GaInSeTe (P3̄m1) by r2SCAN+D3(BJ) -> calculated smallest direct gap 0.382 eV
SnSi₄C₅ (P3m1), -1% uniaxial strain along [0001] by PBE -> calculated smallest direct gap 2.584 eV
SnCd₂Li₄GeS₈ (Pm), at 2 GPa by PBE0@PBE -> calculated smallest direct gap 3.994 eV
Al₂ScIn₃N₆ (P31m), on the lattice of Ga3ScAl2N6 by GW (G₀W₀@PBE) -> calculated smallest direct gap 2.886 eV